DFT results

| crystal | system | theory | remark | ionization potential [eV] |
|---|---|---|---|---|
| Hf2Pt2SeS7 | atomically thin sheet | PW91 | doubtful | 6.1 |